DFT results

When NiPdZn2As2 (space group P-4m2, tetragonal) (+0.75% uniaxial strain along [100]) is calculated with HSE12s, the volume is 16.1 Å³ per atom. We ran BEEF-vdW on HfSiS4 (space group I41/amd) and found that its volume is 21.1 Å³ per atom. We ran MS1 on TaPtCu4 (space group F-43m) and found that its volume is 12.5 Å³ per atom. When HfZrInN (space group P-3m1, trigonal) is calculated with rev-vdW-DF2, the volume is 17.0 Å³ per atom. When TlSeS (space group P2_1/c, monoclinic) is calculated with PBEsol, the volume is 28.4 Å³ per atom. We ran PET-OMAD-S (machine-learned potential) on ordered Rb0.5Na0.5ScS2 (space group P-6m2, hexagonal) and found that its volume is 21.6 Å³ per atom. When KTlS3 (space group Cmc2_1, orthorhombic) is calculated with PBEsol, the volume is 25.4 Å³ per atom. When Ga3AlAs2Sb2 (space group R3m) (+1% uniaxial strain along [1-100]) is calculated with PBEsol, the volume is 25.8 Å³ per atom. We ran vdW-DF-cx on InTl2 (space group I4/mmm, tetragonal) and found that its volume is 27.8 Å³ per atom. We ran r2SCAN on TiCoIrSn (space group I-4m2, tetragonal) and found that its volume is 14.8 Å³ per atom. We ran r2SCAN on Zr2CoNi (space group P2_1/m, monoclinic) (at 12 GPa) and found that its volume is 15.2 Å³ per atom. When Sr2Mg2PdPtSi4 (space group C222, orthorhombic) is calculated with TM, the volume is 19.1 Å³ per atom.